Fe2CoCuB4 [Imm2], -1.6% uniaxial strain along [100]; PBEsol; density of states within about 0.2 eV of the Fermi level: 0.529 states/eV per atom; spin polarisation near the Fermi level: -39.11 %; largest spin moment on one atom: 0.845 μB; energy relative to the unstrained cell: 1.721 meV/atom; uniaxial stress, positive in tension: -4.120 GPa
Y₄SnSbS₂ [P2/m, No. 10], under biaxial strain of -1.6% in the (010) plane; AM05; density of states within about 0.2 eV of the Fermi level: 0.326 states/eV per atom
Pd₃Co₃Pt₂Ni₂ [P4mm, No. 99]; TM; computed band gap: 0.0 eV
VMn₂Ge [P4/mmm, No. 123], under biaxial strain of +2.4% in the (100) plane; OFR2 (remark: doubtful); magnetic moment: 0.3 μB per atom